Computed values

According to r²SCAN+D4, C20H13Br2As in P-1 has a theoretical band gap of 3.24 eV.
According to GGA-PBEsol, Cu1 Pt8 in I4/mmm (using the Rh8Cu cell parameters) has an elastic constant C33 of 550.2 GPa, an elastic constant C44 of 171.1 GPa, a Poisson's ratio (Hill average) of 0.366, a longitudinal speed of sound in a polycrystal of 5.230 km/s, a transverse speed of sound in a polycrystal of 2.401 km/s and an elastic Debye temperature of 339.5 K.
Experimentally, F6 Na2 U1 (Immm) has a density of 5.06 g/cm³ (γ, orthorhombic, X-ray diffraction). According to GGA-PBEsol, F6 Na2 U1 in Immm has a lattice constant a of 4.024 Å, a lattice constant b of 5.536 Å, a lattice constant c of 11.27 Å, a density of 5.264 g/cm³ and a mean distance to the nearest neighbour of 2.280 Å.
In the lab, unstrained NbN (phase not stated) shows a band gap of 0 eV (a metal, no gap). According to HSE, delta′-NbN in P63/mmc (+1.12% shear strain between [0001] and [1-100]) has a theoretical band gap of 0.00 eV.
According to OFR2, Al1 Ca1 In1 Se4 in I-4 (-2% (100) biaxial strain) has an energy relative to the unstrained cell of 4.002 meV/atom and a mean in-plane stress, positive in tension of -1.095 GPa.
At the MACE-MPA-0 (machine-learned potential) level, B2 Fe1 Ir1 Lu1 in I-4m2 shows a bulk modulus of 69 GPa.
At the HSE level, MnP-type zirconium monotelluride ([010], [001] shear strain component = +4.5%) shows a theoretical band gap of 0.00 eV.
At the PET-MAD-S 1.6 (machine-learned potential) level, Ca1 Ga2 Ir2 in P4/mbm shows a lowest optical phonon at the zone centre (negative if imaginary) of 15.31 cm⁻¹.